Computed values

SevenNet-0+D3(BJ) (machine-learned potential) gives a (11-20)-oriented surface of CdZnTe2 (P3m1, #156) (8.8 Å slab) a surface energy per unit area of 0.32 J m⁻².
PW91 gives a (110)-oriented surface of YScN2 (P4/mmm, #123) (9.4 Å slab) (remark: doubtful: so small a gap may close between the k-points) a calculated energy gap of 0.08 eV.
PBE predicts that ScGaO3 (C2/m, #12) has an arithmetic mean of the Voigt and Reuss shear moduli of 64.66 GPa, a Hill-averaged Young's modulus of 168.6 GPa, a Voigt-Reuss-Hill Poisson ratio ν_VRH of 0.304, a longitudinal sound velocity vl (polycrystalline) of 7.193 km/s and an aggregate shear-wave velocity VS of 3.819 km/s.
PBEsol predicts that a neutral As vacancy (site 1 of 3) in In5P2As3 (Cm, #8) (30-atom host supercell) (remark: doubtful) has a net spin magnetic moment per cell of 0.079 μ_B and a maximum spin magnetic moment on a single atom of 0.010 μ_B.